Compound  System  Method  Hirshfeld charge on the Nb atom [e]  Least positive Hirshfeld charge on one F atom [e]  Most positive Hirshfeld charge on one F atom [e]  Hirshfeld charge on the tert-butylamido ligand [e]
gaseous NbF4(NHtBu)  name: (tert-butylamido)tetrafluoroniobium  ωB97X-D3(BJ)  1.05  -0.27  -0.25  -0.02